Computed values

HNMe2 adsorbed on α-cristobalite SiO2(101) with 4.9 NH2 per nm², adsorbed without dissociation, 0.61/nm² by ωB97M-V//r2SCAN+rVV10 (remark: not checked against measurements; the surface is metastable, as it has a lower form) => adsorbate binding energy Eb (more negative = stronger binding) -0.54 eV
SiH2I2* on N(CH3)2-precovered Si-terminated t-MoSi2(112) (4.0 N(CH3)2 per nm²), periodic surface cell of 1.24 square nanometres by rev-vdW-DF2 (remark: this method missed its lab check on clean surfaces) => adsorption energy ΔE_ads (exothermic negative) -0.41 eV, coverage-induced change in adsorption energy from the clean surface (positive if weaker) 0.23 eV
N adatom on AlN(0001) with 3/4 of the top-layer Al atoms capped by OH and 1/4 by H2O, surface concentration 1.00E14 cm-2 by r2SCAN+rVV10 (remark: not checked against measurements; the slab has an unscreened polarization field; the surface is metastable, as it has a lower form; at best metastable, as a reacted form is lower in r2SCAN+rVV10) => adsorbate binding energy Eb (more negative = stronger binding) -0.08 eV, adsorption energy E_ads, with ½ E(N2) as the adsorbate reference 4.71 eV
adsorbed RuF5 on the aluminum-terminated (100) surface of RuAl already bearing 4.7 C2H5 per square nanometer, periodic surface cell of 1.07 square nanometres by RPBE//rev-vdW-DF2 (remark: the same calculation in rev-vdW-DF2 missed its lab check on clean surfaces; the layer rearranges into a higher form than its reference, and a lower one may exist; it may split as it lands) => adsorption energy ΔE_ads (exothermic negative) -5.87 eV, coverage-induced change in adsorption energy from the clean surface (positive if weaker) 1.90 eV